Computed values

a-InGaO (In:Ga = 3:1), In atom (neighbours O at 2.07, 2.15, 2.19, 2.29 and 2.32 Å; H at 1.86 Å; nearest metal In at 3.13 Å; 1.86 Å from the defect) at an O vacancy with one H 3.2 Å away (charge -1; as H on metal; the missing O was bonded to 4 In; the metals nearest to the vacant site are In at 1.8 Å, In at 1.8 Å, In at 2.4 Å, In at 3.8 Å and In at 3.8 Å) | r²SCAN (remark: such values missed their lab check, which had only other elements; a learned potential made the glass; metals trap two of the electrons, and in HSE06 such forms are almost never as stable as charge +1) | quadrupole coupling constant C_Q of ¹¹⁵In: -208 MHz | EFG asymmetry parameter η: 0.48
bromellite (BeO), complex formed by a substitutional lithium impurity at the beryllium site and an oxygen vacancy, charge state -1 | r²SCAN (remark: leaves out electrons in basins with no nucleus) | 3-atom average of the Be net atomic charge (Bader) at 2.0 Å from the defect center: 1.39 e | Bader charge of one O atom 2.2 Å from the defect center: -1.70 e | 2-atom average of the O net atomic charge (Bader) at 2.3 Å from the defect center: -1.69 e | Bader charge of one O atom 2.5 Å from the defect center: -1.74 e | Bader charge of one Be atom 2.6 Å from the defect center: 1.72 e | 4-atom average of the O net atomic charge (Bader) at 2.8 Å from the defect center: -1.74 e
IrSi [Pnma], free-standing 1.05 nm diameter [010] nanowire, 20 atoms per repeat, as Ir10Si10, 300 K, current along the wire | r²SCAN (remark: not checked against measurements; magnetic here, unlike the bulk, perhaps spuriously; functionals differ widely on its moments; its moments gain little, and may vanish with more k-points) | ballistic conductance G_b: 5.29 G₀ | specific ballistic conductance G_b/A: 0.471 ×10¹⁵ S/m² | ratio of ballistic conductance per cross-sectional area to that of the bulk: 0.691 | (σ/τ)/(σ/τ)_bulk at equal constant τ: 0.317 | percentage of ballistic conductance carried by majority-spin electrons: 60 %
dissociation of adsorbed AlCl3 into AlCl2* and Cl* on Al-terminated RuAl(100) bearing 11.2 CO per nm², A = 1.07 nm² | r2SCAN+rVV10//rev-vdW-DF2 (remark: the same calculation in rev-vdW-DF2 missed its lab check on clean surfaces' barriers; the saddle has no imaginary mode on a rigid slab; the layer rearranges into a higher form than its reference, and a lower one may exist) | transition-state energy referenced to the vapor-phase reactant: 0.81 eV